rev-vdW-DF2 predicts that a 5-layer stack of H-MoTe2 in AbA CaC AbA CaC AbA stacking (registry given bottom first, anions in caps) (remark: not checked against measurements) has a spacing between the facing atomic planes of layers 1 and 2 (from the bottom) of 3.443 Å, a spacing between the facing atomic planes of layers 2 and 3 (from the bottom) of 3.446 Å, a spacing between the facing atomic planes of layers 3 and 4 (from the bottom) of 3.446 Å and a spacing between the facing atomic planes of layers 4 and 5 (from the bottom) of 3.443 Å.
DFT-LDA predicts that a 5-layer stack of MoS2 in AbA BcB CbC BcB CaC stacking (registry given bottom first, anions in caps) (remark: not checked against measurements) has a spacing between the facing atomic planes of layers 1 and 2 (from the bottom) of 2.894 Å, a spacing between the facing atomic planes of layers 2 and 3 (from the bottom) of 2.928 Å, a spacing between the facing atomic planes of layers 3 and 4 (from the bottom) of 2.929 Å and a spacing between the facing atomic planes of layers 4 and 5 (from the bottom) of 2.896 Å.
optB86b-vdW predicts that a 4-layer stack of BN in Ab Ca Ab Bc stacking (sites lettered from the bottom, anions in capitals) (remark: not checked against measurements) has a spacing between the facing atomic planes of layers 1 and 2 (from the bottom) of 3.256 Å, a spacing between the facing atomic planes of layers 2 and 3 (from the bottom) of 3.248 Å and a spacing between the facing atomic planes of layers 3 and 4 (from the bottom) of 3.258 Å.
DFT-LDA gives a 5-layer stack of WSe2 in AbA BcB CbC BcB CaC stacking (registry given bottom first, anions in caps) (remark: not checked against measurements) a spacing between the facing atomic planes of layers 1 and 2 (from the bottom) of 3.081 Å, a spacing between the facing atomic planes of layers 2 and 3 (from the bottom) of 3.072 Å, a spacing between the facing atomic planes of layers 3 and 4 (from the bottom) of 3.074 Å and a spacing between the facing atomic planes of layers 4 and 5 (from the bottom) of 3.083 Å.
optB86b-vdW gives a 5-monolayer-thick WS₂ film stacked AbA/BcB/AbA/BaB/AcA from bottom to top (registry given bottom first, anions in caps) (remark: not checked against measurements) a spacing between the facing atomic planes of layers 1 and 2 (from the bottom) of 3.067 Å, a spacing between the facing atomic planes of layers 2 and 3 (from the bottom) of 3.066 Å, a spacing between the facing atomic planes of layers 3 and 4 (from the bottom) of 3.075 Å and a spacing between the facing atomic planes of layers 4 and 5 (from the bottom) of 3.068 Å.
DFT-LDA predicts that a van der Waals stack of 3 MoSe₂ monolayers in an AbA–BaB–AbA arrangement (registry given bottom first, anions in caps) (remark: not checked against measurements) has a spacing between the facing atomic planes of layers 1 and 2 (from the bottom) of 3.051 Å and a spacing between the facing atomic planes of layers 2 and 3 (from the bottom) of 3.051 Å.
rev-vdW-DF2 predicts that a stack of α-In2Se3 (fourfold side down), α-In2Se3 (fourfold side up) and α-In2Se3 (fourfold side down) (bottom to top) in AbBcA BaCcB CaAbC stacking (registry given bottom first, anions in caps) (remark: not checked against measurements) has a spacing between the facing atomic planes of layers 1 and 2 (from the bottom) of 2.923 Å and a spacing between the facing atomic planes of layers 2 and 3 (from the bottom) of 3.027 Å.
r2SCAN+rVV10 predicts that a stack of MoSe2, MoSe2 and WSe2 (bottom to top) in AbA BaB CbC stacking (atomic planes listed from the bottom, A/B/C for anions, layers strained to share one in-plane unit cell) (remark: not checked against measurements) has a spacing between the facing atomic planes of layers 1 and 2 (from the bottom) of 3.250 Å and a spacing between the facing atomic planes of layers 2 and 3 (from the bottom) of 3.260 Å.
rev-vdW-DF2 gives a stack of MoS2, WS2 and WS2 (bottom to top) in AbA BcB CbC stacking (atomic planes listed from the bottom, A/B/C for anions, layers strained to share one in-plane unit cell) (remark: not checked against measurements) a spacing between the facing atomic planes of layers 1 and 2 (from the bottom) of 3.036 Å and a spacing between the facing atomic planes of layers 2 and 3 (from the bottom) of 3.058 Å.